{"compound": "Ir(1,5-cyclooctadiene)* → Ir(cyclo[CCH₂CH₂CHCHCH₂CH₂CH])* + H* on the Ir(100) surface", "system": "cod: 1,5-cyclooctadiene", "method": "harmonic transition-state theory on r2SCAN+rVV10//rev-vdW-DF2", "remark": "the same calculation in rev-vdW-DF2 missed its lab check on barriers", "log10 of the forward rate constant in s⁻¹ (200 °C)": 9.3, "log10 of the forward rate constant in s⁻¹ (300 °C)": 9.9, "log10 of the forward rate constant in s⁻¹ (400 °C)": 10.3, "log10 of the backward rate constant in s⁻¹ (300 °C, per site at unit coverages)": 5.0}
{"compound": "β-Ga₂O₃(010) fluorinated to 2.9 terminal F and 8.7 bridging F per nm²", "system": "etch step *GaF3 + *O + HF(g) + H2O(g) → *GaF3-F + *O-H + H2O(g) (HF splitting its H-F bond over GaF3 and O, with H2O as the proton's relay), simulation box with 1.37 nm² in-plane area", "method": "r2SCAN+rVV10", "remark": "not checked against measurements; the surface is metastable, as it has a lower form", "co-adsorption energy of both molecules before reaction (negative if bound) [eV]": -2.82, "reaction energy (from the separated reactants to the separated products) [eV]": -0.96}
{"compound": "Si₀.₇₅Ge₀.₂₅(001)/SiO₂ heterostructure with the Si₀.₇₅Ge₀.₂₅ epitaxially strained to Si", "system": "O atom (bonded to 2 Si at 1.65 to 1.66 Å with an angle of 147°; 2.5 Å from the defect's centre; 1.2 Å into the amorphous SiO2 from the interface) at a Si dangling bond (backed by two Si and one Ge, a model of the Pb1 centre) with added OH (charge 0; 0.2 Å into the amorphous SiO2 from the interface) in a stack", "method": "HSE06 ΔSCF", "remark": "atoms' shifts narrowly missed their lab check; one small model of the interface; the alloy is an ordered stand-in", "core-level O 1s binding-energy shift (relative to the same atom without the defect) [eV]": 0.38}
{"compound": "Re", "space_group": "P6₃/mmc, #194", "system": "C diffusing interstitially", "method": "RPBE on rescaled r2SCAN geometries", "remark": "the same calculation in r2SCAN missed its lab check on diffusivities", "migration barrier for diffusion within the (001) plane (without zero-point energy) [eV]": 2.39, "migration barrier for diffusion within the (001) plane (with zero-point energy from r2SCAN) [eV]": 2.35}
{"compound": "Al/Ru(0001) (single adatom, 1.5% biaxial tensile strain)", "method": "transition-state theory on PBEsol with r2SCAN+rVV10's prefactor", "remark": "not checked against measurements", "rate per path of hopping in the easiest direction (25 °C) [s⁻¹]": 1.4e+09, "rate per path of hopping in the easiest direction (100 °C) [s⁻¹]": 7.1e+09, "rate per path of hopping in the easiest direction (250 °C) [s⁻¹]": 4.3e+10, "rate per path of hopping in the easiest direction (400 °C) [s⁻¹]": 1.2e+11}
{"compound": "the reaction CCHNH2* → CCHNH* + H* on Co/Si-terminated CoSi2(110)", "method": "optB88-vdW//rev-vdW-DF2", "remark": "the same calculation in rev-vdW-DF2 missed its lab check", "activation barrier from the adsorbed reactant [eV]": 1.12}
{"compound": "the reaction CO* → C* + O* on Si-terminated tetragonal WSi2(112) precovered with 14.5 Si per nm²", "system": "1.24 nm² cell", "method": "rev-vdW-DF2", "remark": "this method missed its lab check on clean surfaces' barriers; the surface itself rearranges; the layer rearranges into a lower form than its reference; an adsorbed state may be short-lived; the search may have missed a lower arrangement of the layer", "reverse activation barrier from the separately adsorbed products [eV]": 2.55}
{"compound": "α-Al₂O₃", "system": "Ga_Al-Y_Al, charge -1, spin 1/2, about C1 symmetry, nucleus: O with 2 Al at 1.74 to 1.83 Å, 1 Ga at 2.04 Å and 1 Y at 2.20 Å, 2.04 Å from the atom with the most spin", "method": "HSE06", "remark": "this charge is never the stable one", "isotropic ¹⁷O hyperfine coupling a [MHz]": -171, "axial ¹⁷O hyperfine coupling b (A∥ = a + 2b) [MHz]": -19.4, "quadrupole coupling eQVzz/h of ¹⁷O [MHz]": 2.45, "field-gradient asymmetry η": 0.23, "net spin on the atom (in its Voronoi cell) [electrons]": 0.131, "net s spin on the atom (in its PAW sphere) [electrons]": 0.019}
{"compound": "second transition state in the aqueous cleavage of the Si-O bond of Si(NH2)2(OH)-OSiH3 (a cluster model of silicon oxynitride) by H2PO4⁻", "system": "3 further explicit waters, etchant at 1 mol/L, associative path; at this point: Si-O breaks and H transfer", "method": "B3LYP-D4/C-PCM", "Si-O distance (bond to the leaving group) [Å]": 2.286, "magnitude of the imaginary frequency [cm-1]": 116}
{"compound": "rock-salt MgO", "system": "point defect Ga_Mg, charge 0, spin 1/2, about Oh symmetry, nucleus: Ga with 6 O at 2.16 to 2.19 Å, part of the defect and with the most spin", "method": "r2SCAN on HSE06 geometries", "remark": "this charge is never the stable one", "quadrupole coupling eQVzz/h of ⁶⁹Ga [MHz]": 0.00, "net spin on the atom (in its Voronoi cell) [electrons]": 0.375}
{"compound": "amorphous In-Ga-Zn-O (In:Ga:Zn = 2:1:3)", "system": "O atom (bonded to 3 In and 1 Zn; 2.73 Å from the defect) at an O vacancy holding two H (charge 0; as two H on metals; the missing O was bonded to 3 In and 1 Zn; nearest metals In at 2.0 Å, Zn at 2.3 Å, In at 2.5 Å, In at 2.5 Å and Zn at 2.6 Å)", "method": "LAK on r2SCAN geometries", "remark": "such values missed their lab check; a learned potential made the glass", "quadrupole coupling C_Q of ¹⁷O [MHz]": -2.60}
{"compound": "AlH(CH3)2 adsorbed on Al/Ni-terminated NiAl(110) precovered with 5.3 CH3 per nm²", "system": "0.94 nm² cell", "method": "optB88-vdW//rev-vdW-DF2", "remark": "the same calculation in rev-vdW-DF2 missed its lab check on clean surfaces", "adsorption energy (negative if bound) [eV]": -1.94, "change in adsorption energy from the clean surface (positive if weaker) [eV]": -0.22}
{"compound": "initially bare Al(111), then modified (added F: 29.0 per nm²)", "system": "recoil ejection of Al from the surface, kick along the outward normal to the Al atom, which has 6 Al-F and 3 Al-Al bonds to the surface and lies 0.98 Å below the highest atom, 0.83 nm² cell at 0 K, one trajectory after a recoil of 22.91 eV", "method": "r2SCAN molecular dynamics", "gain in potential energy (at 4.28 fs) [eV]": 2.40, "gain in potential energy (at 8.94 fs) [eV]": 4.92, "gain in potential energy (at 13.04 fs) [eV]": 4.54, "gain in potential energy (at 18.05 fs) [eV]": 5.74, "gain in potential energy (at 22.48 fs) [eV]": 8.19, "gain in potential energy (at 28.44 fs) [eV]": 10.77}
{"compound": "gas-phase dissociative ionization e⁻ + MoCl(NMe2) → MoCl + NMe2⁺ (rearranged) + 2 e⁻", "method": "B2GP-PLYP-D3(BJ)//ωB97X-D3(BJ)", "remark": "not checked against measurements", "thermochemical threshold energy at 0 K [eV]": 8.88}
{"compound": "Pt_n (n = 2) on bare rutile-phase TiO₂(110)", "system": "best structure from the search, no reaction with the substrate", "method": "HSE06+D3(BJ)//r2SCAN+rVV10", "remark": "the same calculation in r2SCAN+rVV10 missed its lab check; depends on the slab's thickness", "binding energy per atom against isolated adatoms (positive if bound) [eV]": 0.78, "energy to detach one atom as an isolated adatom [eV]": 1.55, "binding energy per atom against free atoms (positive if bound) [eV]": 3.05}
{"compound": "SiO₂(101) (α-cristobalite, 4.9 single silanols/nm²)", "system": "reaction O-Mg(C5H5)* + H2 → O-MgH* + CpH (co-reactant's ligand exchange; following O-H* + MgCp2 → O-Mg(C5H5)* + CpH; the grafted Mg is bonded to one O and one OH of the surface), simulation box cross-sectional area: 1.63 nm2", "method": "HSE06-D3(BJ)//r2SCAN+rVV10", "calculated gap of the thin slab with its surface states (before the step) [eV]": 4.80, "highest occupied level of the slab (before the step, relative to vacuum) [eV]": -6.37, "lowest unoccupied level of the slab (before the step, relative to vacuum) [eV]": -1.57, "calculated gap of the thin slab with its surface states (at the transition state) [eV]": 5.22, "calculated gap of the thin slab with its surface states (after the step, with any gaseous product gone) [eV]": 6.01, "highest occupied level of the slab (after the step, with any gaseous product gone, relative to vacuum) [eV]": -7.49}
{"compound": "amorphous Ga-Zn oxide (Ga:Zn = 1:5)", "system": "Zn atom (neighbours O at 1.94, 1.97, 2.01 and 2.03 Å; nearest metal Zn at 2.81 Å), defect-free, quenched sample 5", "method": "r2SCAN ΔSCF", "remark": "not checked against measurements; a learned potential made the glass", "core-level Zn 2p binding-energy shift (relative to its element's mean in the defect-free film) [eV]": 0.14}
{"compound": "A-La₂O₃", "system": "point defect Fe_La, spin state with total moment 5 μB for defect charge 0 and 4 μB for defect charge -1", "method": "r²SCAN", "remark": "this method missed its lab check", "transition level above valence band (0/-1) [eV]": 2.68, "transition level below conduction band (0/-1) [eV]": 1.55}
{"compound": "pristine Mo(110)", "system": "O atom (bonded to C and Ti, and to Mo of the surface; one of 2 alike) of intact adsorbed Ti(OiPr)4, surface concentration Γ = 0.65 nm⁻²", "method": "r2SCAN ΔSCF on r2SCAN+rVV10 geometries", "remark": "its lab check passed, but had no case like this", "core-level O 1s binding energy (from the Fermi level, calibrated to one measured line) [eV]": 531.68}
{"compound": "α-In₂Se₃-type monolayer of GaInS₂Se with S-Ga-Se-In-S stacking from the bottom", "system": "initialized polar with the tetrahedrally coordinated metal underneath the octahedrally coordinated one, then relaxed", "method": "r²SCAN", "remark": "not checked against measurements; another form is lower than the polar one", "lattice constant [Å]": 3.810, "thickness between its outer atomic planes [Å]": 6.27, "height of the middle anion above the metals' mean [Å]": 0.275, "out-of-plane 2D polarization (positive upward) [pC/m]": -13.54, "electrostatic potential step (vacuum above minus below) [V]": -1.529}
{"compound": "aqueous conversion of [Bi(SO4)(OH)(H2O)6] (square antiprismatic, singlet, ligand bound by 1 sulfuryl O) to [Bi(SO4)(OH)(H2O)5] (pentagonal bipyramidal, singlet, ligand bound by 1 sulfuryl O)", "system": "balanced by liquid water; ligand, in any protonation state: sulfate", "method": "ωB97M-V/SMD//B3LYP-D4 with 12 explicit outer waters and a learned potential's vibrations", "remark": "not checked against measurements; unsure by about 10 kJ/mol", "standard Gibbs energy change at 25 °C [kJ/mol]": 4.0}
{"compound": "HfZrO4", "space_group": "Pc", "system": "S on O's site, polar orthorhombic phase, Hf and Zr in alternate (001) planes, charge -1, spin 1/2, on the O site with 1 Hf and 2 Zr at a mean 2.11 Å, about C1 symmetry, nucleus: Zr with 6 O at 2.10 to 2.38 Å and 1 S at 2.37 Å, with the most spin", "method": "PBEsol on HSE06 geometries", "remark": "hardly checked against measurements for such a metal; much of the isotropic part may be the PAW potential's error; the isotropic part is numerically unsure by about 3 MHz; the orbital term is left out, and may be large; the isotropic part lacks core polarization", "isotropic ⁹¹Zr hyperfine coupling a [MHz]": 41.3}
{"compound": "baddeleyite-type HfO₂", "system": "N_O-Zr_Hf, charge +2, spin 1/2, on the O site with 3 Hf at a mean 2.08 Å, about C1 symmetry, nucleus: Zr with 6 O at 2.04 to 2.28 Å and 1 N at 2.15 Å, part of the defect, 2.15 Å from the atom with the most spin", "method": "PBEsol on HSE06 geometries", "quadrupole coupling eQVzz/h of ⁹¹Zr [MHz]": 44.1, "net spin on the atom (in its Voronoi cell) [electrons]": -0.004}
{"compound": "wurtzite Al0.67Sc0.33N with As on 2.08% of the anion sites", "system": "stress-free, one quasi-random Al32Sc16N47As cell, uniform polarization reversal through the layered hexagonal structure", "method": "HSE06 on r2SCAN+rVV10 geometries", "remark": "not checked against measurements", "switching barrier [meV per formula unit]": 126.5}
{"compound": "diamond-cubic Ge", "space_group": "Fd-3m, #227", "system": "N_Ge-Oᵢ, at the measured lattice, charge 0, spin 1/2, about C1 symmetry, nucleus: Ge with 4 Ge at 2.44 to 2.45 Å, 2.45 Å from the atom with the most spin", "method": "PBEsol on HSE06 geometries", "remark": "rough, as it's sensitive to the k-mesh; the isotropic part lacks core polarization", "isotropic ⁷³Ge hyperfine coupling a [MHz]": -0.79, "axial ⁷³Ge hyperfine coupling b (A∥ = a + 2b) [MHz]": -1.78}
{"compound": "zinc-blende ZnSe", "system": "point defect Mo_Zn", "method": "r²SCAN", "remark": "this charge state isn't settled", "Bader charge of the Mo atom (defect charge +2) [e]": 1.30, "Bader charge of the Mo atom (defect charge +1) [e]": 1.18, "Bader charge of the Mo atom (defect charge 0) [e]": 0.92}
{"compound": "Re on Ta's site in amorphous Cu50Ta50", "system": "mean over sites", "method": "r²SCAN", "remark": "a learned potential made the glass", "Bader charge of Re [e]": -0.99, "Bader volume of Re [Å³]": 19.9, "magnetic moment of Re [μB]": 0, "distance from Re to its nearest atom [Å]": 2.52}
{"compound": "amorphous In-Ga-Zn-O (In:Ga:Zn = 2:1:2)", "system": "Zn atom (bonded to 5 O; 3.93 Å from the defect) at interstitial H (charge -1; as H on metal; nearest metals Zn at 1.6 Å, In at 2.1 Å, In at 2.6 Å, In at 3.0 Å and In at 3.4 Å)", "method": "r²SCAN", "remark": "such values missed their lab check; a learned potential made the glass; usually not the lowest form at this charge", "quadrupole coupling C_Q of ⁶⁷Zn [MHz]": -25.0, "field-gradient asymmetry η": 0.82}
{"compound": "amorphous In-Ga-Zn-O (In:Ga:Zn = 3:2:1)", "system": "Zn atom (neighbours O at 1.88, 1.92, 2.12 and 2.16 Å; nearest metal Ga at 3.04 Å; 2.79 Å from the defect) at interstitial H (charge +1; as a hydroxyl; nearest metals In at 2.5 Å, Zn at 2.5 Å, Zn at 2.8 Å, In at 2.9 Å and In at 3.0 Å)", "method": "r²SCAN", "remark": "such values missed their lab check; a learned potential made the glass", "quadrupole coupling C_Q of ⁶⁷Zn [MHz]": 53.7, "field-gradient asymmetry η": 0.62}
{"compound": "the bcc V(110) / bcc W(110) junction", "system": "listed from the bottom up, matched at 9:8 surface cells, strained by up to 0.1%, each crystal's close-packed rows turned from the last one's by 19°", "method": "r2SCAN + Landauer transport", "remark": "this method missed its lab check; an idealized interface; its magnetic state is unsure", "mean electron reflection probability (incident from the lower V) [%]": 69.4, "mean electron reflection probability (incident from the upper W) [%]": 64.4}
{"compound": "acid hydrolysis of the Si–N bond in the silicon nitride cluster model SiF₃-NHSiH₃ by H₃O⁺ in aqueous solution", "system": "1 extra explicit H2O, 1 M etchant, associative mechanism", "method": "ωB97M-V/SMD//B3LYP-D4", "remark": "this method missed its lab check; the change with temperature is unreliable; with so few waters the barrier may be far off; ωB97M-V's Si-N barriers are far below those from measured etch rates", "Gibbs energy barrier at 80 °C (largest rise from the reactants or any minimum reached first) [kJ/mol]": 61.7, "log10 of the Eyring rate per bond in s⁻¹ (80 °C, 1 mol/L of etchant)": 3.7, "Gibbs energy barrier at 160 °C (largest rise from the reactants or any minimum reached first) [kJ/mol]": 71.8, "log10 of the Eyring rate per bond in s⁻¹ (160 °C, 1 mol/L of etchant)": 4.3}
{"compound": "Ta(110) + 0.8 F nm⁻² (terrace)", "system": "etch step *TaOF + *F → TaOF2(g) (the Ta is an adatom, and takes F from the terrace), periodic surface cell, 1.23 nm² in area", "method": "r2SCAN+rVV10", "remark": "not checked against measurements", "reaction energy (to the adsorbed product in its lowest form found) [eV]": 0.32}